B7P2Bi3Sb2 in R3m, at 2.5 GPa by SevenNet-l3i5 (machine-learned potential) (remark: without LO-TO splitting) => highest zone-center phonon frequency 749 cm⁻¹
Co2LaZr in P4/mmm by HSE12s (remark: without LO-TO splitting) => highest zone-center phonon frequency 211 cm⁻¹